First-principles data

Task: estimate the ωB97X-D3(BJ) result for gaseous GeBrI3⁻ (doublet, anion of: bromotriiodogermane).
Answer: R_Ge–Br 2.382 Å, shortest central atom–ligand distance d(Ge–I) 2.652 Å, longest centre–ligand distance r_max(Ge–I) 2.666 Å, θ(Br–Ge–I) 103 °, minimum I-Ge-I angle 114 ° and largest ∠I–Ge–I 116 °

Q: What does ωB97X-D3(BJ) give for gaseous GeBr⁺ (singlet, cation of: bromogermylidyne radical)?
A: The R_Ge–Br is 2.190 Å.

Task: estimate the ωB97X-D3(BJ) result for gaseous GeBrI2 (name: bromodiiodogermyl radical).
Answer: R_Ge–Br 2.299 Å, distance from central Ge to ligand I 2.490 Å, smallest Br–Ge–I bond angle 108 °, largest ∠Br–Ge–I 109 ° and I–Ge–I interatomic angle 110 °